Simulation summary

Ga₃Al₄P₄As₃ (space group R3m)
functional: GFN1-xTB (tight binding)
cell volume per atom: 22.0 Å^3/atom

GeSiO₄ (space group F4̄3m)
functional: r²SCAN
density ρ: 2.431 g/cm³
mean NN distance: 1.622 Å
a-axis length: 7.663 Å
⟨d⟩ from the Ge site to its 4 NNs: 1.714 Å